1. PbTi2SnO6 (P4/mmm, no. 123): LDA+U atomic volume 11.9 Å³/atom
2. octalithium stannate (P63cm, no. 185): MACE-MPA-0 (machine-learned potential) lowest q = 0 optical phonon frequency ν_opt (minus sign if imaginary) 93.50 1/cm
3. Ru2PtNi (P2/m, no. 10), at 6 GPa: rev-vdW-DF2 computed electronic band gap 0.00 eV
4. ordered Cs0.5Rb0.5H (P4/mmm, no. 123): vdW-DF-C09 computed Eg (direct) 2.918 eV